1. amorphous InGaZnO4 with a surface OH density of 6.9 nm⁻², O atom (in CH4AlO; bonded to H and Al; accepting an H bond from O) of the adsorbed product of the step O-AlMe2* + H2O → O-AlMe(OH)* + CH4 (earlier: AlMe3 monomer binds at O-H and loses Me as CH4), coverage 0.86 × 10¹⁴ cm⁻²: PBEsol ΔSCF on r2SCAN+rVV10 geometries (remark: not checked against measurements; one small patch, and a learned potential made the glass; the surface is metastable, as it has a lower form; the product may have lower forms) O 1s binding energy shift relative to O bonded to 2 H in gas-phase H2O -4.27 eV
2. SiO2(101) (α-cristobalite, single SiOH: 4.9 nm⁻²), surface Si atom (bonded to 3 O, and to Ge of the adsorbate; 1.7 Å below the adsorbate-free surface's top heavy atom) beside reacted GeH2 (turned into GeH3O (with OH from the slab, on Si)), coverage 0.61 × 10¹⁴ cm⁻²: r2SCAN+rVV10 (remark: other products may be lower) smallest bonded Si–O distance 1.62 Å, maximum Si–O bond length 1.63 Å, Si–Ge bond length to the adsorbate 2.38 Å